DFT results

Cd1 Ga1 N1 O1 [Pca21, no. 29], carriers: holes / hybrid DFT (HSE06) / hole mass m_h along the lowest-mass direction with the HSE06 hybrid functional: 0.78 m_e / largest eigenvalue of the HSE06 hole effective mass tensor: 4.14 m_e / assured DOS mass m_d* for holes from HSE06: 1.83 m_e / N_v*K* for holes (HSE06): 1.8 / assured HSE06 complexity factor for holes: 1.8 / smallest HSE06 direct gap between the top two valence bands near the band edge: 0.02 eV
AcGaO3 [Pm-3m], carriers: holes / hybrid DFT (HSE06) / hole mass m_h along the lowest-mass direction with the HSE06 hybrid functional: 1.63 m_e / largest eigenvalue of the HSE06 hole effective mass tensor: 1.63 m_e / assured DOS mass m_d* for holes from HSE06: 3.70 m_e / N_v*K* for holes (HSE06): 7.4 / assured HSE06 complexity factor for holes: 2.9 / smallest HSE06 direct gap between the top two valence bands near the band edge: 0.00 eV
Ba4Hf3TiO12 [P4/mmm], carriers: holes / hybrid DFT (HSE06) / hole mass m_h along the lowest-mass direction with the HSE06 hybrid functional: 2.36 m_e / largest eigenvalue of the HSE06 hole effective mass tensor: 3.96 m_e / assured DOS mass m_d* for holes from HSE06: 3.86 m_e / N_v*K* for holes (HSE06): 3.9 / assured HSE06 complexity factor for holes: 2.2 / smallest HSE06 direct gap between the top two valence bands near the band edge: 0.00 eV
As1 Sb1 Se3 [Pnma, no. 62], carriers: holes / hybrid DFT (HSE06) / hole mass m_h along the lowest-mass direction with the HSE06 hybrid functional: 0.68 m_e / largest eigenvalue of the HSE06 hole effective mass tensor: 1.21 m_e / assured DOS mass m_d* for holes from HSE06: 2.16 m_e / N_v*K* for holes (HSE06): 3.7 / assured HSE06 complexity factor for holes: 3.7 / smallest HSE06 direct gap between the top two valence bands near the band edge: 0.00 eV